Computed values

3-fold V_O beside the dopant in Al-doped HfO2 (4 nm) on SiO2 (2.7 nm); VASP (HSE06 single points, Freysoldt); E_b 1.26 eV; memory window (MW) 3.80 V; log10 of the retention time in seconds 2.01; log₁₀(t_erase/s) -3.43